Calculated properties

Q: What does M06-SX give for ZnSbAs in P3m1, trigonal (-4.5% equibiaxial strain in (0001))?
A: The density of states N(E) averaged over approximately EF ± 0.2 eV is 0.255 states/eV per atom and the average Fermi velocity is 12.36 10⁵ m/s.

Task: estimate the DFT-HSE06 result for Li2MnGeSe4 in I-42m, tetragonal (↑↑↓ spin order).
Answer: maximum spin magnetic moment on a single atom 4.410 μB and ΔE vs. the calculation with initially parallel spins -4.396 meV per Mn atom

Task: estimate the PBEsol+D3 result for CdAl2GeO6 in P-3m1, trigonal (remark: doubtful: it includes the strain energy of another functional's geometry).
Answer: formation enthalpy -2.09 eV atom⁻¹

Q: What does DFT-r2SCAN give for Co2AgSi4 in R-3m, rhombohedral?
A: The C33 is 293.1 GPa, the C44 is 18.55 GPa, the Poisson's ratio νH in the Hill approximation is 0.341, the aggregate compressional wave velocity VP is 5.793 km s⁻¹, the transverse elastic wave velocity in the polycrystal is 2.843 km s⁻¹ and the θD from elastic constants is 393.2 K.

Q: What does r2SCAN+SOC give for ordered Mo0.5W2.5Ta in Pm, monoclinic?
A: The density of states N(E) averaged over approximately EF ± 0.2 eV is 0.341 states/eV per atom.

Task: estimate the DFT-r2SCAN result for CaCu6As2 in P4/mmm (+2.25% shear strain between [110] and [001]) (remark: doubtful: the k-mesh, or the interpolation on it, may be too coarse).
Answer: strain energy per atom 0.100 meV/atom and shear stress σs 0.247 GPa

Q: What does MACE-MPA-0 (machine-learned potential) give for Fe5Co5PtNi in Imm2 (+1% biaxial strain in the (001) plane, other dimensions held)?
A: The strain energy per atom is 3.006 meV/atom and the mean in-plane normal stress in the tension-positive convention is 3.930 GPa.

Task: estimate the r2SCAN+rVV10 result for ordered Mo0.75W0.25O3 in Cm, monoclinic.
Answer: d_min(Mo–first shell) 1.671 Å and longest Mo–X distance (X = first-shell neighbor) 2.143 Å

Q: What does mBJ give for Cu2BiAlSe4 in I-42m, tetragonal?
A: The average electron effective mass is 0.69 m_e.

Q: What does r2SCAN-L give for YLuAu6 in Pmm2, orthorhombic (uniaxially strained by +1.5% along [001], zero transverse strain)?
A: The density of states N(E) averaged over approximately EF ± 0.2 eV is 0.331 states/eV per atom.

Task: estimate the DFT-PBEsol result for scheelite-type CaMoO4 (-0.8% equibiaxial strain in (100)).
Answer: average electron effective mass 2.72 m_e

Q: What does DFT-r2SCAN give for Heusler TiRu2Ga?
A: The C44 is 111.5 GPa, the Poisson's ratio νH in the Hill approximation is 0.312, the aggregate compressional wave velocity VP is 6.197 km s⁻¹, the transverse elastic wave velocity in the polycrystal is 3.242 km s⁻¹ and the θD from elastic constants is 448.4 K.

Q: What does PET-OMat-S (machine-learned potential) give for Sn4As3P in Pm-3m?
A: The isotropic shear modulus μ (Hill approximation) is 38.94 GPa, the VRH Young's modulus is 97.90 GPa, the C11 is 161.8 GPa, the C12 is 19.89 GPa, the C44 is 25.45 GPa and the Poisson's ratio νH in the Hill approximation is 0.257.

Q: What does MACE-MPA-0 (machine-learned potential) give for Ba2CoCuN in P4/mmm, tetragonal?
A: The C44 is 9.62 GPa, the Poisson's ratio νH in the Hill approximation is 0.319, the aggregate compressional wave velocity VP is 3.517 km s⁻¹, the transverse elastic wave velocity in the polycrystal is 1.815 km s⁻¹ and the θD from elastic constants is 210.0 K.

Q: What does TM give for Fe5Ga2Si in I4/mmm, tetragonal?
A: The net magnetization is 0.29 μB per atom.

Task: estimate the AM05 result for Ti2FeGa in F-43m (on the lattice of Mn2FeGa).
Answer: density of states N(E) averaged over approximately EF ± 0.2 eV 1.302 states/eV per atom, average Fermi velocity 1.898 10⁵ m/s, spin polarization near the Fermi level 5.88 % and maximum spin magnetic moment on a single atom 0.069 μB

Q: What does DFT-HSE06 give for ZnAl2Se2S2 in P-4, tetragonal?
A: The calculated minimum vertical band gap is 3.659 eV and the reciprocal of the direction-averaged inverse hole effective mass is 0.975 m_e.

Q: What does SOGGA give for Na2TeF6 in P-31m, trigonal (33% unlike-species pairs, P-31m ordering)?
A: The 50th-percentile optical transition energy is 5.227 eV.

Task: estimate the rev-vdW-DF2 result for Au2GeSe3 in Cmc21, orthorhombic (under biaxial strain of +1.5% in the (100) plane, other dimensions fixed).
Answer: calculated Eg 0.80 eV

Task: estimate the DFT-r2SCAN result for ordered Sn0.5Ge0.5Pb2 in Cm, monoclinic (uniaxially strained by -3% along [010], zero transverse strain).
Answer: density of states N(E) averaged over approximately EF ± 0.2 eV 0.191 states/eV per atom, strain energy per atom 6.264 meV/atom and axial stress under uniaxial loading (tensile positive) -1.716 GPa

Q: What does PBE+U give for Li6TiFe5O12 in C2, monoclinic?
A: The formation enthalpy is -2.14 eV atom⁻¹.

Task: estimate the DFT-r2SCAN result for CaLaIrAu in Amm2, orthorhombic (remark: doubtful: it includes the strain energy of another functional's geometry).
Answer: formation enthalpy -0.75 eV atom⁻¹

Q: What does rev-vdW-DF2+SOC give for MnS2 in P-3m1, trigonal (+2.4% equibiaxial strain in (0001))?
A: The net magnetization is 0.95 μB per atom.

Q: What does HSE06+D3 give for ZrPtS4 in C2/m?
A: The calculated Eg is 1.85 eV.

Task: estimate the rSCAN result for Bi2S2Te in Immm, orthorhombic (remark: doubtful).
Answer: average electron effective mass 0.18 m_e

Q: What does PET-OMat-S (machine-learned potential) give for La12Sn3Al in P4/mmm, tetragonal (remark: without LO-TO splitting)?
A: The highest-frequency Γ mode without LO–TO splitting is 165 cm-1.

Q: What does DFT-PBEsol give for Fe3Cu5 in P2/m, monoclinic (at a pressure of 4 GPa) (remark: doubtful)?
A: The net magnetization is 0.00 μB per atom.

Task: estimate the PET-OMat-S (machine-learned potential) result for Rh4NiCu5 in P3m1, trigonal (-0.5% equibiaxial strain in (0001)).
Answer: atomic volume 12.8 Å^3/atom

Q: What does rVV10 give for MnRu2As in P4/mmm, tetragonal (moments aligned in the same direction)?
A: The net magnetization is 0.92 μB per atom.

Task: estimate the DFT-r2SCAN result for Sr4PSbICl in P-1, triclinic (P-1-ordered).
Answer: formation enthalpy -1.73 eV atom⁻¹

Q: What does PBEsol+SOC give for BaGe3Te4 in Pm?
A: The calculated minimum vertical band gap is 0.445 eV.

Task: estimate the DFT-HSE06 result for IrRu4Ag in P3m1.
Answer: calculated Eg 0.00 eV